Computed values

WICl3 (C2/c) by r2SCAN+U+rVV10 → hole eff. mass (b direction) 4.8 m_0, valence-band hole effective mass at an angle of 16° to a 5.1 m_0, effective mass of holes at 16° to the ab-plane normal 13 m_0
Pt14CuGe (Cmmm) by r2SCAN → Re εr at 633 nm wavelength -19, ε″(633 nm) 19
V4O5F7 (P1) by r2SCAN+U → maximum local spin magnetic moment μ_spin within a sphere 0.78 μ_B
MnFeRuSi (F-43m) by r2SCAN → spectral reflectance R(λ) at 450 nm 52 %, spectral reflectance R(λ) at 550 nm 51 %, spectral reflectance R(λ) at 633 nm 51 %, spectral reflectance R(λ) at 650 nm 50 %